According to r2SCAN+rVV10 on r2SCAN geometries, an extra Fe atom in organosilicate glass (SiCOH) with two methyl groups to three Si (Fermi level at mid-gap) (remark: not checked against measurements; the glass is a bond-switching model; a higher charge may be more stable) has a preferred charge state of 1 e.
According to HSE06 on r2SCAN geometries, substitutional Y on the Ga site at a pure-edge threading dislocation (b = a) in gallium nitride (P6₃mc, no. 186) (Burgers vector 1/3⟨11-20⟩, line along [0001], glide plane (1-100), core structure: 5/7 ring, one defect per 10.4 Å of line) (remark: not checked against measurements) has a ground-state charge of the core-segregated defect, Fermi level 51% of the gap above the valence band edge of 0.00 e, a most stable charge state in the bulk with the Fermi level 51% of the way up the gap of 0.00 e, a 0/-1 charge-state transition energy at the dislocation core, referenced to the bulk valence band edge of 2.34 eV and a -1/-2 charge-state transition energy at the dislocation core, referenced to the bulk valence band edge of 2.71 eV.
At the HSE06 on r2SCAN geometries level, interstitial C at the Frank partial of vacancy type in Si (Fd-3m) (Burgers vector 1/3⟨111⟩, line along ⟨110⟩, fault plane (111), core structure: 5/7 ring, with every atom fourfold, one defect per 15.4 Å of line) (remark: not checked against measurements) shows a stable q (core site, E_F − E_V = E_g/2) of 0.00 e, a thermodynamically stable defect charge state in bulk, midgap Fermi level of 0.00 e, a Fermi level above the bulk VBM at which the defect in the bulk changes between charge states +1 and 0 of 0.32 eV and a Fermi level above the bulk VBM at which the defect in the bulk changes between charge states 0 and -1 of 1.02 eV.
According to PBEsol on r2SCAN geometries, interstitial Pt in amorphous Al₂O₃ (electron chemical potential at midgap) (remark: not checked against measurements; a learned potential made the glass) has a preferred charge state of 0.00 e.
At the r²SCAN level, interstitial Ir in amorphous TiO₂ (electron chemical potential at midgap) (remark: not checked against measurements; a learned potential made the glass) shows a preferred charge state of 3 e.
At the HSE06 on r2SCAN geometries level, nitrogen on the silicon sublattice at the Si core of a basal 90° Shockley partial in silicon carbide (P6₃mc, no. 186) (4H polytype, Burgers vector 1/3⟨1-100⟩, line along ⟨11-20⟩, glide plane (0001), core structure: glide set, with the double-period reconstruction, one defect per 12.3 Å of line) (remark: not checked against measurements) shows a stable q (core site, E_F − E_V = E_g/2) of 0.00 e, a thermodynamically stable defect charge state in bulk, midgap Fermi level of 1 e, a +1/0 charge-state transition energy at the dislocation core, referenced to the bulk valence band edge of 1.20 eV, a 0/-1 charge-state transition energy at the dislocation core, referenced to the bulk valence band edge of 1.88 eV, a Fermi level above the bulk VBM at which the defect in the bulk changes between charge states +1 and 0 of 1.83 eV and a Fermi level above the bulk VBM at which the defect in the bulk changes between charge states 0 and -1 of 2.13 eV.
According to HSE06 on r2SCAN geometries, substitutional Te on the Sb site at the Sb-core 30° Shockley partial in aluminum antimonide (F-43m, no. 216) (Burgers vector 1/6⟨112⟩, line along ⟨110⟩, glide plane (111), core structure: glide set, with its core atoms paired along the line, one defect per 17.5 Å of line) (remark: not checked against measurements) has a stable q (core site, E_F − E_V = E_g/2) of -1 e and a thermodynamically stable defect charge state in bulk, midgap Fermi level of 1 e.
According to r2SCAN+rVV10 on r2SCAN geometries, an extra Ru atom in amorphous SrTiO3 (Fermi level at mid-gap) (remark: not checked against measurements; a learned potential made the glass) has a preferred charge state of 2 e.
At the PBEsol on r2SCAN geometries level, interstitial Sb in amorphous BN with sp²-hybridized bonding (electron chemical potential at midgap) (remark: not checked against measurements; the glass is a bond-switching model; the guest binds to a flaw of the glass in some cells) shows a preferred charge state of 0.00 e.
According to PBEsol on r2SCAN geometries, interstitial Ir in amorphous TiSi₂O₆ (electron chemical potential at midgap) (remark: not checked against measurements; a learned potential made the glass) has a preferred charge state of 1 e.
According to r2SCAN+rVV10 on r2SCAN geometries, an extra Ag atom in organosilicate glass (SiCOH) with two methyl groups to three Si (Fermi level at mid-gap) (remark: not checked against measurements; the glass is a bond-switching model) has a preferred charge state of 1 e.
At the r²SCAN level, a single Co interstitial in low-density amorphous SiO₂ (electron chemical potential at midgap) (remark: not checked against measurements; the glass is a bond-switching model; a higher charge may be more stable) shows a preferred charge state of 1 e.